1. the reaction Rh(acac)3* → Rh(acac)2* + acac* on Rh(111) precovered with 0.6 acac per nm², 1.57 nm² cell, acac: acetylacetonate: harmonic transition-state theory on rev-vdW-DF2 (remark: this method missed its lab check on clean surfaces' barriers; an earlier saddle may be higher; may be too fast, as any rise to the separated fragments isn't counted) log10 of the forward rate constant in s⁻¹ (200 °C) -2.3, log10 of the forward rate constant in s⁻¹ (300 °C) 0.5, log10 of the forward rate constant in s⁻¹ (400 °C) 2.5
2. *SiICH3 → *CH3 + *SiI on the Si-terminated (110) facet of Mo5Si3: harmonic transition-state theory on RPBE//rev-vdW-DF2 log10 of the forward rate constant in s⁻¹ (200 °C) -4.2, log10 of the forward rate constant in s⁻¹ (300 °C) -1.3, log10 of the forward rate constant in s⁻¹ (400 °C) 0.8, log10 of the backward rate constant in s⁻¹ (300 °C, per site at unit coverages) 2.2
3. SiClF3(ads) → SiF3(ads) + Cl(ads) on CoSi2(110) with mixed Co/Si termination: harmonic transition-state theory on rev-vdW-DF2 (remark: this method missed its lab check on barriers) log10 of the forward rate constant in s⁻¹ (200 °C) 6.2, log10 of the forward rate constant in s⁻¹ (300 °C) 7.2, log10 of the forward rate constant in s⁻¹ (400 °C) 7.9, log10 of the backward rate constant in s⁻¹ (300 °C, per site at unit coverages) 0.7, log10 of the reaction probability per collision from the gas (300 °C) -6.3
4. AlI3* dissociation to AlI2* and I* on the Al/Ir-terminated IrAl(110) surface at a preadsorbed Al coverage of 3.9 nm⁻², supercell area of 1.02 nm²: harmonic transition-state theory on optB88-vdW//rev-vdW-DF2 (remark: the same calculation in rev-vdW-DF2 missed its lab check on clean surfaces' barriers; it may split as it lands; may be too fast, as any rise to the separated fragments isn't counted) log10 of the forward rate constant in s⁻¹ (200 °C) 11.8, log10 of the forward rate constant in s⁻¹ (300 °C) 11.9, log10 of the forward rate constant in s⁻¹ (400 °C) 12.0
5. the reaction Hf(MeCp)2N* → Hf(MeCp)2* + N* on Hf/N-terminated HfN(100): harmonic transition-state theory on optB88-vdW//rev-vdW-DF2 (remark: the same calculation in rev-vdW-DF2 missed its lab check on barriers; an adsorbate's ring lies on the surface, and has nearly left its metal; the barrier may be far too high, as the path may not begin at the reactant's lowest pose) log10 of the forward rate constant in s⁻¹ (200 °C) -17.4, log10 of the forward rate constant in s⁻¹ (300 °C) -12.2, log10 of the forward rate constant in s⁻¹ (400 °C) -8.6
6. the reaction Ir(MeCp)(cod)* → Ir(cyclo[C(CH2)CHCHCHCH])(cod)* + H* on Ir(211) precovered with 7.7 CO per nm², 1.82 nm² cell, cod: 1,5-cyclooctadiene: harmonic transition-state theory on RPBE//rev-vdW-DF2 (remark: may be too fast, as any rise to the separated fragments isn't counted; the reactant is unbound in this method, so this means little) log10 of the forward rate constant in s⁻¹ (200 °C) 7.9, log10 of the forward rate constant in s⁻¹ (300 °C) 8.8, log10 of the forward rate constant in s⁻¹ (400 °C) 9.4
7. the reaction CH3CCHCCH2* → CH3CCHCCH* + H* on Sc/Si-terminated ScSi(010) (axes c < a < b): harmonic transition-state theory on r2SCAN+rVV10//rev-vdW-DF2 (remark: the same calculation in rev-vdW-DF2 missed its lab check on barriers) log10 of the forward rate constant in s⁻¹ (200 °C) 3.9, log10 of the forward rate constant in s⁻¹ (300 °C) 5.6, log10 of the forward rate constant in s⁻¹ (400 °C) 6.8, log10 of the backward rate constant in s⁻¹ (300 °C, per site at unit coverages) 5.6
8. reaction Ru(cyclo[C(CHCH3)CHCHCHCH])(EtCp)* → Ru(EtCp)* + cyclo[C(CHCH3)CHCHCHCH]* on Ru(0001): harmonic transition-state theory on RPBE//rev-vdW-DF2 (remark: an adsorbate's ring lies on the surface, and has nearly left its metal) log10 of the forward rate constant in s⁻¹ (200 °C) 11.3, log10 of the forward rate constant in s⁻¹ (300 °C) 11.6, log10 of the forward rate constant in s⁻¹ (400 °C) 11.9